First-principles data

At the DFT-r2SCAN level, keithconnite (Pd20Te7) shows a proportion of the positive part of the thermal expansion coefficient α at 300 K cancelled by phonons with Grüneisen parameter γ < 0, from the r2SCAN functional of 1 %, an αV/3 at 300 K (r2SCAN, full QHA) of 15.4 ppm/°C and an absolute difference between the r2SCAN mean linear thermal expansion coefficient at 300 K and 21 × 10⁻⁶/K of 7.8 ppm/°C.
At the DFT-r2SCAN level, the (2 0 1) surface of Mn6FeRh (P4/mmm) shows a surface energy of 1.83 J/m^2.
At the r2SCAN+U level, Mg5O2(AsO4)2 (P-1) (spin-unpolarized) shows a compression modulus of 63 GPa.
At the AMSET (on HSE06's bands) level, stannite Cu2ZnSiTe4 (I-42m) (wavelength: 980, thickness: 1500, diameter: 30, bias: 3, gap: G0W0, bands: hse06) shows an electron mobility in the photodiode of 528.9 cm²/Vs and a hole mobility in the photodiode of 276.2 cm²/Vs.